Formula, System, Functional, Remark, "Packing density with the lowest energy per molecule (out of 3.97, 4.63 and 5.56) [molecules/nm²]"
pristine (111) facet of Ag, "ordered monolayer of the carboxylic acid C12H25NO2 (R-COOH → RCOO* + ½ H2, R = 11-aminoundecyl)", r2SCAN+rVV10 on rev-vdW-DF2 geometries, this kind of calculation missed its lab check, 5.56